First-principles data

FeSi, (10-10) film, roughly 7 Å in thickness, outermost Si sites occupied by Pb; DFT (PBE); total magnetic moment per atom: 0.6 Bohr magnetons per atom
NbTa5C3N3 (space group Imm2), neutral C-on-N antisite defect (next to 5 Ta), 36-atom simulation cell, with respect to the elemental phases; PET-MAD-S 1.6 (machine-learned potential); formation energy: 2.1 eV
AlCo (space group P6_3/mmc); DFT (PBEsol); cell volume per atom: 12 Å³/atom
ZnCd2S2Se(11-20) (space group P3m1), film thickness 4.1 Å; MACE-MPA-0 (machine-learned potential); surface formation energy: 0.2 J/m2